First-principles data

crystal; space group; case; method; remark; result
aqueous conversion of [Ni(C3H4N2)3(H2O)3]²⁺ (octahedral, triplet, ligand bound by 3 ring N, protonated at ring N ×3) to [Ni(C3H4N2)3(H2O)]²⁺ (square planar, singlet, ligand bound by 3 ring N, protonated at ring N ×3); -; "balanced by liquid water; ligand, in any protonation state: imidazole"; r2SCAN-D4/SMD//B3LYP-D4 with no outer waters; not checked against measurements; ΔG°(25 °C) 57.0 kJ/mol
otherwise clean Si(001)-2×1 with one P atom in the nearest top site of the same kind that isn't bonded to the site; -; "reaction SiH2Cl* → SiHCl* + H* (decomposition of an adsorbed fragment; the group's H moves to a surface Si atom that is three or more bonds from its site, and its Si atom bonds to a surface Si atom that is two bonds from its site) at the two atoms of one dimer (Si-SiH2Cl and Si-Cl), 2.36 nm² cell"; r2SCAN+rVV10; "this method missed its lab check on barriers; a bare dimer is flat rather than buckled in some state; a lower path may exist; its electronic state is in doubt; the reference surface relaxed to a lower form"; E_a 1.00 eV
non-crystalline In-Ga oxide of metal composition In:Ga = 3:1; -; "O atom (bonded to 2 In and 1 Ga; 3.78 Å from the defect) at an O vacancy holding two H (charge +2; as one H on metal and a hydroxyl; the missing O was bonded to 4 In; nearest metals In at 2.2 Å, In at 2.2 Å, In at 2.2 Å, In at 2.7 Å and In at 3.8 Å)"; r2SCAN meta-GGA; "not checked against measurements; a learned potential made the glass; without the cell's charged background, about 0.2 eV higher per unit of positive charge; with the core hole its sign may differ"; "initial-state O 1s core-level shift (CLS) from the mean O binding energy in the defect-free film 0.24 eV; initial-state contribution to the O 1s binding energy shift, referenced to the same atom with no defect present 0.24 eV"
HZO; P2_1; hafnium-site platinum, an ordered alloy; HSE06 hybrid DFT; "spin-orbit coupling matters here, and is left out; less sure for a partly filled d or f shell; the host's gap may be too narrow"; "(+1/0) donor level above the valence band 1.07 eV; (+1/0) donor level below the conduction band 4.67 eV; (-2/-4) transition level above the valence band 4.11 eV; (-2/-4) transition level below the conduction band 1.63 eV"
hexagonal boron nitride; -; carbon–silicon defect pair (C_N–Si_B), at the measured lattice, charge +1, spin 1/2, about Cs symmetry, nucleus: N with 3 B at 1.43 to 1.46 Å, 2.47 Å from the atom with the most spin, mean of 2 alike; HSE06 hybrid DFT; -; "nitrogen-14 hyperfine interaction tensor eigenvalue closest to zero 0.67 MHz; principal component of A(¹⁴N) with the second-largest magnitude 1.12 MHz; principal ¹⁴N hyperfine coupling constant of largest magnitude 6.51 MHz; core spin-polarisation contribution to the ¹⁴N Fermi contact term -1.83 MHz"
4H-silicon carbide; -; arsenic–chlorine defect pair (As_Si–Cl_C), on the hexagonal site of C and the hexagonal site of Si, net spin 1 μB at charge +1 and 0 μB at charge 0; HISS; "depends on the cell's size; such values missed their lab check"; "vertical PL energy, conduction band electron captured by the defect at q = +1 0.31 eV; vertical electron photoionization energy of the defect in charge state 0 1.32 eV; classical (Franck-Condon) emission energy for radiative hole capture at charge 0 2.36 eV; E_opt (vertical), hole photoionization to the valence band from charge +1 3.38 eV"
non-crystalline In-Zn oxide of metal composition In:Zn = 5:1; -; "O atom (bonded to 2 In and 2 Zn; 3.02 Å from the defect) at interstitial H (charge +1; as a hydroxyl; nearest metals Zn at 2.5 Å, Zn at 2.5 Å, In at 2.7 Å, In at 2.7 Å and In at 2.8 Å)"; HSE06 on r2SCAN geometries; "such values missed their lab check; a learned potential made the glass; the sign means little, as η is near 1"; ¹⁷O QCC (C_Q) -2.10 MHz
single Zn atom adsorbed at the B step edge (triangular microfacet) of Ti(0001); -; -; r2SCAN+rVV10; this method missed its lab check on barriers; barrier to adatom hopping along the ascending step edge, on the lower terrace side 0.407 eV